First-principles data

At the LDA level, Hg3SeTe2 (Imm2) shows a V/N of 31.9 Å^3/atom.
According to PBEsol, PbTiO3 (Pm-3m) (on the lattice of PbZrO3) has a computed VBM–CBM gap of 1.63 eV.
According to PBE, Cr4Nb2Si5 (Ibam) has a computed gap between occupied and unoccupied bands at the sampled k-points (may overestimate the band gap, reported as 0 below 0.1 eV) of 0.00 eV.
According to r2SCAN, tetragonal LaCa<sub>2</sub>CP (P4mm, #99) (at a pressure of 2 GPa) has a near-Fermi-level density of states (DOS, window half-width ≈ 0.2 eV) of 0.059 states/eV per atom.